First-principles data

Q: What does LC-ωPBE-D3(BJ)/SMD//B3LYP-D4 give for HF-assisted hydrolysis of the Si–O bond in the SiO2 cluster model Si(OSiH3)2(OH)-OSiH3 in aqueous solution (3 further explicit waters, etchant at 1 mol/L, associative path) (remark: this method missed its lab check; the change with temperature is unreliable)?
A: The log10 of the Eyring rate per bond in s⁻¹ (80 °C, 1 mol/L of etchant) is -1.3.

Task: estimate the PBE0-D3(BJ)/SMD//B3LYP-D4 result for Ti-O bond scission in Ti(OH)3-OSi(OH)3 (Ti silicate cluster model) by aqueous HF in the presence of H3O⁺ (3 further explicit waters, etchant at 1 mol/L, its parts already together, a path on which the metal first binds the new group) (remark: this method missed its lab check; the change with temperature is unreliable; the metal has fewer neighbors than in many solids, so may react far more easily than its film; the metal may hold too few waters; ωB97M-V's barriers on metals are below measured ones; forms with a further bridge, which can be much lower, were left out).
Answer: log10 of the Eyring rate per bond in s⁻¹ (80 °C, 1 mol/L of preassociated etchant) 7.3